{"compound": "Li4Be4AsP3", "space_group": "Imm2", "method": "PET-MAD-S 1.6 (machine-learned potential)", "lowest ω_opt(Γ) (< 0 if imaginary) [cm^-1]": 99.02}
{"compound": "2H-vanadium ditelluride", "method": "r2SCAN+rVV10", "lowest ω_opt(Γ) (< 0 if imaginary) [cm^-1]": 21.44}
{"compound": "Co2HfSi2", "space_group": "I4/mmm", "system": "under biaxial strain of +0.75% in the (100) plane", "method": "CHGNet 0.3.0 (machine-learned potential)", "lowest ω_opt(Γ) (< 0 if imaginary) [cm^-1]": 67.12}
{"compound": "MgCaZn3O5", "space_group": "Imm2", "method": "DFT (PBEsol)", "lowest ω_opt(Γ) (< 0 if imaginary) [cm^-1]": 69.60, "mean clamped-ion dielectric constant": 4.194, "static refractive index n(0) averaged over directions": 2.048}
{"compound": "Al2PbBr6", "space_group": "R3", "method": "PET-OMat-S+D3(BJ) (machine-learned potential)", "lowest ω_opt(Γ) (< 0 if imaginary) [cm^-1]": 23.12}
{"compound": "GeSi4", "space_group": "Imm2", "method": "DFT (PBEsol)", "lowest ω_opt(Γ) (< 0 if imaginary) [cm^-1]": 88.24, "directionally averaged lattice thermal conductivity κ_L at 300 K [W/(m·K)]": 49.51, "isotropic average of the lattice thermal conductivity tensor at 300 K in the absence of isotopic disorder [W/(m·K)]": 53.22, "experiment": "Si0.8Ge0.2 (alloy, Fd-3m): thermal conductivity = 9 W/(m K) (298 K, bulk alloy, approximate)"}
{"compound": "Ba3PbSn2O9", "space_group": "P-3m1", "method": "DFT (PBEsol)", "lowest ω_opt(Γ) (< 0 if imaginary) [cm^-1]": -64.80}
{"compound": "BaB2ZrS3O3", "space_group": "P1", "method": "DFT (PBEsol)", "lowest ω_opt(Γ) (< 0 if imaginary) [cm^-1]": 85.47, "mean clamped-ion dielectric constant": 5.104, "static refractive index n(0) averaged over directions": 2.259}
{"compound": "Li3VTe4", "space_group": "P-43m", "method": "PET-MAD-S 1.6 (machine-learned potential)", "lowest ω_opt(Γ) (< 0 if imaginary) [cm^-1]": 25.42}
{"compound": "Li2Sr2PAs", "space_group": "P-6m2", "method": "DFT (PBEsol)", "lowest ω_opt(Γ) (< 0 if imaginary) [cm^-1]": 92.28, "directionally averaged lattice thermal conductivity κ_L at 300 K [W/(m·K)]": 2.517, "300 K lattice thermal conductivity (LTC) transverse to the c axis [W/(m·K)]": 2.547, "lattice contribution to the c-axis thermal conductivity at 300 K [W/(m·K)]": 2.458, "isotropic average of the lattice thermal conductivity tensor at 300 K in the absence of isotopic disorder [W/(m·K)]": 2.544}
{"compound": "KLaSe2", "space_group": "R-3m", "method": "DFT (PBEsol)", "lowest ω_opt(Γ) (< 0 if imaginary) [cm^-1]": 92.63}
{"compound": "Ga2Al4PNAs4", "space_group": "Cm", "system": "shear strain of +1.5% between the [001] and [010] directions", "method": "PET-MAD-S 1.6 (machine-learned potential)", "lowest ω_opt(Γ) (< 0 if imaginary) [cm^-1]": 82.61}
{"compound": "V5Si", "space_group": "R-3m", "system": "fixed Ti5Si cell", "method": "HSE06 hybrid DFT", "remark": "doubtful: a control may not isolate what it is meant to, or may not be quite as described", "lowest ω_opt(Γ) (< 0 if imaginary) [cm^-1]": -59.49}
{"compound": "sodium tungstate (Na2WO4)", "space_group": "I-42m", "method": "HSE06 hybrid DFT", "lowest ω_opt(Γ) (< 0 if imaginary) [cm^-1]": 121.9}
{"compound": "Mg2PbS3", "space_group": "P-3m1", "method": "r2SCAN meta-GGA", "lowest ω_opt(Γ) (< 0 if imaginary) [cm^-1]": 68.99, "directionally averaged lattice thermal conductivity κ_L at 300 K [W/(m·K)]": 2.260, "300 K lattice thermal conductivity (LTC) transverse to the c axis [W/(m·K)]": 2.357, "lattice contribution to the c-axis thermal conductivity at 300 K [W/(m·K)]": 2.067, "isotropic average of the lattice thermal conductivity tensor at 300 K in the absence of isotopic disorder [W/(m·K)]": 2.273}
{"compound": "Pt5In", "space_group": "P-62m", "system": "under biaxial strain of -0.8% in the (0001) plane", "method": "r2SCAN meta-GGA", "lowest ω_opt(Γ) (< 0 if imaginary) [cm^-1]": 49.45}